{"formula": "BiCoTeO6 (0001) surface", "sg": "P-31c", "case": "nonmagnetic calculation", "xc": "r²SCAN", "remark": "may be polar", "surface energy per unit area [J m-2]": 1.9}
{"formula": "V4AlC3 MAX phase (10-10) surface", "xc": "r²SCAN", "surface energy per unit area [J m-2]": 2.1}
{"formula": "Ca2Rh3Ir3B4 (101) surface", "sg": "P2/m", "xc": "r²SCAN", "surface energy per unit area [J m-2]": 2.1}
{"formula": "TiNiB2", "sg": "Cmcm", "case": "(131) surface, no spin", "xc": "r²SCAN", "surface energy per unit area [J m-2]": 2.7}
{"formula": "Ca15Sc(BO3)(SeO3)15", "sg": "P1", "case": "(01-2) surface", "xc": "r²SCAN", "surface energy per unit area [J m-2]": 0.4}
{"formula": "LiYbYWO6 (111) surface", "sg": "P21", "xc": "r²SCAN", "remark": "may be polar", "surface energy per unit area [J m-2]": 1.2}
{"formula": "Sc2W5B7 (131) surface", "sg": "Cmcm", "xc": "r²SCAN", "surface energy per unit area [J m-2]": 2.9}
{"formula": "TlSbO3 (11-23) surface", "sg": "R3m", "xc": "r²SCAN+rVV10", "surface energy per unit area [J m-2]": 1.0}
{"formula": "KMoO3 (121) surface", "sg": "Cmmm", "xc": "r²SCAN", "surface energy per unit area [J m-2]": 0.4}
{"formula": "ZrSn3O8", "sg": "P-421m", "case": "(100) surface", "xc": "r²SCAN", "surface energy per unit area [J m-2]": 1.4}
{"formula": "Nb10O23", "sg": "P-1", "case": "(001) surface", "xc": "r²SCAN", "surface energy per unit area [J m-2]": 0.6}
{"formula": "LiGaSe2", "sg": "P-4m2", "case": "(113) surface", "xc": "r²SCAN+rVV10", "surface energy per unit area [J m-2]": 0.6}
{"formula": "CuBe3AlO5", "sg": "P3m1", "case": "(11-20) surface", "xc": "r²SCAN", "surface energy per unit area [J m-2]": 1.5}
{"formula": "TiFeIr2", "sg": "Fm-3m", "case": "(110) surface", "xc": "r²SCAN", "surface energy per unit area [J m-2]": 2.0}
{"formula": "AcRh2Si2 (105) surface", "sg": "I4/mmm", "xc": "r²SCAN", "surface energy per unit area [J m-2]": 1.3}
{"formula": "OsSeS", "sg": "Pmn21", "case": "(010) surface", "xc": "r²SCAN", "surface energy per unit area [J m-2]": 1.4}
{"formula": "KNdCl4 (110) surface", "sg": "P4/mmm", "xc": "r²SCAN+rVV10", "surface energy per unit area [J m-2]": 0.3}
{"formula": "Y4Pt9Al24", "sg": "P-1", "case": "(001) surface", "xc": "r²SCAN", "surface energy per unit area [J m-2]": 1.4}
{"formula": "inverse perovskite La3InO (100) surface", "xc": "r²SCAN", "surface energy per unit area [J m-2]": 0.9}
{"formula": "Cs5Rb10Cu15SbO4(AsO4)9 (001) surface", "sg": "Cm", "xc": "r²SCAN", "surface energy per unit area [J m-2]": 0.4}
{"formula": "Pt8Ag", "sg": "P-31m", "case": "(2-1-12) surface", "xc": "r²SCAN", "surface energy per unit area [J m-2]": 1.7}
{"formula": "Sn5O6 (100) surface", "sg": "P21", "xc": "r²SCAN", "surface energy per unit area [J m-2]": 0.1}
{"formula": "CaSc2O4", "sg": "Pnma", "case": "(100) surface", "xc": "r²SCAN+rVV10", "surface energy per unit area [J m-2]": 1.5}
{"formula": "Tl2CS3 (100) surface", "sg": "Cmcm", "xc": "r²SCAN+rVV10", "surface energy per unit area [J m-2]": 0.3}
{"formula": "Pd2IrSiTe2 (001) surface", "sg": "Pnma", "xc": "r²SCAN", "surface energy per unit area [J m-2]": 0.3}
{"formula": "HfWC2 (10-14) surface", "sg": "P63/mmc", "xc": "r²SCAN", "surface energy per unit area [J m-2]": 3.1}
{"formula": "Mg2Ga2Al4O11 (51-2) surface", "sg": "C2/m", "xc": "r²SCAN", "surface energy per unit area [J m-2]": 1.0}
{"formula": "NbNi6Al", "sg": "P63/mmc", "case": "(0001) surface, no spin", "xc": "r²SCAN", "surface energy per unit area [J m-2]": 2.2}
{"formula": "Al3ReO6 (10-17) surface", "sg": "R-3", "xc": "r²SCAN", "surface energy per unit area [J m-2]": 1.6}
{"formula": "Na6HgTe3 (102) surface", "sg": "I4/mmm", "xc": "r²SCAN+rVV10", "surface energy per unit area [J m-2]": 0.3}
{"formula": "Ra2Hf6N9 (100) surface", "sg": "P-1", "xc": "r²SCAN", "surface energy per unit area [J m-2]": 0.2}
{"formula": "Be5O4Te (001) surface", "sg": "P-421m", "xc": "r²SCAN", "surface energy per unit area [J m-2]": 0.0}